HISS gives near-interfacial V_O in an amorphous Al$_2$O$_3$/SiO$_2$ bilayer, both layers amorphous (2.6 Å into the amorphous Al2O3 from interface 1, total charge +1, reaction: H in the O vacancy → the vacancy + H on a nearby anion) (remark: one path at one site in one model; not checked against measurements) a barrier for the forward reaction of 3.87 eV. r2SCAN gives trivalent Si center back-bonded to two N atoms and one O atom near the Si(001)/Si$_4$O$_5$N$_2$ interface (1.9 Å into the amorphous Si4O5N2 from interface 1, total charge +1, reaction: Si-H + H on an anion → bare Si + H2) (remark: one path at one site in one model; the bonds that change differ from those named; the reactants have a lower arrangement; not checked against measurements) a barrier for the forward reaction of 0.86 eV and a reaction energy, ΔE of -0.11 eV. HISS predicts that a Si dangling bond back-bonded to three Si atoms near the HfO$_2$/Si(001) interface (0.6 Å into the Si from interface 1, the upper (001) face of Si against HfO2, total charge 0, reaction: Si• + H2 → Si-H + H) (remark: one path at one site in one model; the released atom ends up bonded, not free; the same calculation in HSE06 missed its lab check) has a barrier for the forward reaction of 1.10 eV, a backward barrier of 0.76 eV and a reaction energy, ΔE of 0.34 eV. HISS predicts that V_O near the interface of HfO$_2$/SiO$_2$ on Si$_{0.75}$Ge$_{0.25}$(001) pseudomorphically strained to Si (2.6 Å into the amorphous SiO2 from interface 1, the upper (001) face of Si0.75Ge0.25 against SiO2, total charge 0, reaction: among the atoms of Si-Si + H2, a step that breaks H-H and forms Hf-O, Si-H and Si-H) (remark: one path at one site in one model; a more direct path may be much lower; the reactants have a lower arrangement; not checked against measurements) has a barrier for the forward reaction of 1.61 eV. HSE06 gives a regular O atom near the interface of amorphous SiO2 on β-Ga2O3(-201) (0.4 Å into the amorphous SiO2 from interface 2, total charge +1, reaction: O-H → H on another O, sought towards the channel's middle) (remark: one path at one site in one model; not checked against measurements) a barrier for the forward reaction of 0.65 eV, a backward barrier of 0.21 eV and a reaction energy, ΔE of 0.44 eV. r2SCAN predicts that regular network Ga-O bond near the interface of a-InGa$_3$Zn$_2$O$_8$ with an a-HfO$_2$ overlayer (2.2 Å into the amorphous InGa3Zn2O8 from interface 1, total charge 0, reaction: Ga-O + NH3 → Ga-NH2 + H-O) (remark: one path at one site in one model; more than one step, with one saddle converged; not checked against measurements) has a barrier for the forward reaction of 1.05 eV. LC-ωPBE gives a C dangling bond (backed by three Si) near the interface of Al2O3 on 4H-SiC(0001) (1.0 Å into the 4H-SiC from interface 2, the C face, (000-1), of 4H-SiC against Al2O3, total charge 0, reaction: among the atoms of C• + H2, a step that breaks C-H and Al-H and forms C-H, Al-H and Al-H) (remark: one path at one site in one model; a more direct path may be much lower; the dangling bond's spin starts on another atom; an end point may not be fully relaxed; more than one step, with one saddle converged; the path dips below its start; the same calculation in HSE06 missed its lab check) a barrier for the forward reaction of 0.20 eV. r²SCAN+rVV10 predicts that an O vacancy near the interface of amorphous Al2O3 on amorphous In3GaZn2O8 (2.6 Å into the amorphous In3GaZn2O8 from interface 1, total charge 0, reaction: the O vacancy + H2 → 2 H on its cations) (remark: one path at one site in one model; the reactants have a lower arrangement; not checked against measurements) has a barrier for the forward reaction of 0.15 eV and a reaction energy, ΔE of -0.74 eV. RPBE gives an O vacancy near the SiO$_2$/Si$_{0.75}$Ge$_{0.25}$(001) interface, Si$_{0.75}$Ge$_{0.25}$ coherently strained to Si (2.0 Å into the amorphous SiO2 from interface 1, total charge 0, reaction: Si-Si + H2 → Si-H + H-Si) (remark: one path at one site in one model; may include a change elsewhere in the stack; the reactants have a lower arrangement; not checked against measurements) a barrier for the forward reaction of 1.87 eV and a reaction energy, ΔE of -0.27 eV. r2SCAN predicts that a C dangling bond on a top-layer C_Si antisite back-bonded to three C atoms near the polar-face SiO$_2$/4H-SiC interface (model 4) (0.9 Å into the 4H-SiC from interface 1, the Si face, (0001), of 4H-SiC against SiO2, total charge 0, reaction: C-H → bare C + H on a nearby anion) (remark: one path at one site in one model; the same calculation in HSE06 missed its lab check) has a barrier for the forward reaction of 4.04 eV. HSE06 predicts that a Si dangling bond (backed by three Si, a centre of the Pb family) near the interface of nitrided SiO2 on Si(001) (1.0 Å into the Si from interface 1, total charge 0, reaction: Si• + H2 → Si-H + H) (remark: one path at one site in one model; the released atom ends up bonded, not free; this method missed its lab check) has a barrier for the forward reaction of 0.30 eV, a backward barrier of 0.28 eV and a reaction energy, ΔE of 0.02 eV. HSE06 gives an As DB [one Al, one Ga, one In back-bonded] near the Al$_2$O$_3$/As-terminated In$_{0.5}$Ga$_{0.5}$As(001) interface (1.0 Å into the In0.5Ga0.5As from interface 2, the lower As-terminated (001) face of In0.5Ga0.5As against Al2O3, total charge +1, reaction: As-H + H in a bond of the channel → bare As + H2) (remark: one path at one site in one model; the bonds that change differ from those named; more than one step, with one saddle converged; a lower spin state wasn't relaxed; not checked against measurements) a barrier for the forward reaction of 2.23 eV and a backward barrier of 0.90 eV.